Q: What does r²SCAN give for CaZn2N2 (space group P-3m1, No. 164)?
A: The magnetization M is 0.00 μ_B/atom.

Task: estimate the r²SCAN result for KCu2NbS4 (space group Ama2, No. 40).
Answer: calculated density 3.41 g/cc, energy above the convex hull of competing phases -8 meV atom⁻¹ and cohesive energy of the solid 4.36 eV/atom